Computed values

Co3Pd2Ni3 (R3m), (11-20) surface, 5.1 Å film / r2SCAN+rVV10 (remark: doubtful: it includes the strain energy of another functional's geometry) / specific surface energy: 2.3 J/m2
La8P3NTe4 (R-3m, no. 166) / r2SCAN+SOC / density of electronic states g(E) within roughly 0.4 eV on either side of the Fermi level: 0.390 states/eV per atom